Task: estimate the r2SCAN meta-GGA result for Zn9Ni4Ti11 in Cmmm, orthorhombic.
Answer: worst-axis resistivity scaling figure of merit ρ_0 × λ 54.9 ×10⁻¹⁶ Ω m² and spin polarization of the current -8 %

Task: estimate the r2SCAN meta-GGA result for GaY4N3 in P63/mmc, hexagonal.
Answer: worst-axis resistivity scaling figure of merit ρ_0 × λ 293 ×10⁻¹⁶ Ω m²